| Compound | Symmetry | Method | Remark | Net moment [μB per atom] |
|---|---|---|---|---|
| HfVI6 | P-31m | r²SCAN+D3(BJ) | not the ground state | 0.38 |
| HgMn₄S₂Te₃ | R3m | optB86b-vdW | not the ground state | 1.96 |